Simulation summary

Ge2ZnO3 (C2/m); PBEsol; mean atomic volume 13.6 Å^3/atom
SrPb3S2Se2 (R-3m); PBEsol; average electron effective mass 0.18 mₑ
GaNbS4 (R-3m); PBEsol; density of states within about 0.2 eV of the Fermi energy 0.406 states/eV per atom
WGeO4 (P2/c); r2SCAN; mean atomic volume 14.0 Å^3/atom
B2NP (P3m1); SCAN (remark: doubtful: it includes the strain energy of another functional's geometry); E_f -0.35 eV/atom
HfTiN2 (P4/mmm), +3% biaxial strain in the (001) plane; PET-OMat-S (machine-learned potential); E_strain 32.33 meV/atom; mean biaxial stress (tension positive) 14.92 GPa
alpha-Sn (Fd-3m); PW91; bulk modulus 37 GPa [measured: bulk modulus 42.5 GPa (semiconducting form)]
HgZnSeTe (P3m1), +3% biaxial strain in the (11-20) plane, other dimensions held; PBEsol; lowest ω_opt(Γ) (< 0 if imaginary) 31.98 cm⁻¹
TiMoCo3Al3 (R-3m); PBEsol; mean atomic volume 12.8 Å^3/atom
Sr2FeNbO6 (P4/mmm); LDA (remark: not the ground state; doubtful: it includes the strain energy of another functional's geometry); E_f -2.83 eV/atom
SnGeO4 (Pmn21), +1% biaxial strain in the (010) plane; PBE; maximum distance from Ge to its first-shell neighbors 1.997 Å; ε⊥ (normal to the (010) plane) -1.196 %
CdZn2SeTe2 (Cm); PET-OMat-S (machine-learned potential); mean atomic volume 29.5 Å^3/atom
Ta2O5 (Cmmm); PBEsol; a 3.849 Å; lattice parameter b 13.01 Å; c-axis length 3.868 Å; crystal density 7.575 g/cm3; ⟨dNN⟩ 1.937 Å; shortest bond length from O to its first coordination sphere 1.904 Å [measured: Ta2O5 (rhombic): density 8.2 g/cm³]
Pd4Ag5Sn3 (P3m1); MACE-MPA-0 (machine-learned potential) (remark: without LO-TO splitting); highest-frequency Γ mode without LO–TO splitting 153 cm⁻¹
ScAl3O6 (P-3m1), -1% biaxial strain in the (0001) plane; HSE06; calculated E_gap 6.03 eV
LiI (P63/mmc); RPBE+D3; low-frequency dielectric constant 18.4 [measured: LiI (Fm-3m): static permittivity 16.85]